[ωB97M-V//ωB97X-D3(BJ)] gas-phase dissociation HfCl2(OMe)2⁻ → HfCl2(OMe) + OCH3⁻ (remark: not checked against measurements): 0 K dissociation energy = 3.90 eV
[r2SCAN+rVV10] otherwise H-covered Si(001)-2×1 with rebonded SB steps, reaction SiHCl3(g) → SiCl3* + H* (dissociative adsorption) at the two atoms of the upper terrace's last dimer (bare Si and bare Si), 4.73 nm² cell (remark: not checked against measurements): E_ads before reaction (negative = bound) = -0.34 eV, E(product) − E(separated reactants) = -2.44 eV
[PBEsol ΔSCF on HSE06 geometries] HfO2/SiO2 on Si(110), Si atom (bonded to 4 O at 1.60 to 1.63 Å; 1.4 Å into the amorphous SiO2 from the Si/SiO2 interface at the channel's upper face) in a stack (remark: atoms' shifts narrowly missed their lab check; one small model of the interface; the frozen core made Si's shifts 12% too large in test molecules; includes this model's interface dipole): silicon 2p binding energy minus its average over the interior of the Si layer = 2.74 eV, initial-state Si 2p core-level shift with respect to the average line position in the Si interior = 1.05 eV, final-state contribution to the Si 2p core-level shift relative to the mean line inside the silicon = 1.69 eV
[PBE0-D3(BJ)//ωB97X-D3(BJ)] O⁺ fragment ion production via e⁻ + AlOBr → AlBr + O⁺ + 2e⁻ in the gas phase (remark: not checked against measurements): thermochemical threshold at 0 K = 18.01 eV